Crystal; Case; Functional; Remark; CQ(⁷⁵As) [MHz]; net unpaired spin inside the atomic Voronoi polyhedron [electrons]
zinc-blende AsGa; Sn_As center, charge 0, spin 1/2, about C1 symmetry, nucleus: As with 4 Ga at 2.43 to 2.46 Å, 4.09 Å from the atom with the most spin; PBEsol on HSE06 geometries; "probably depends on the cell's size; sensitive to the k-mesh"; 8.00; 0.022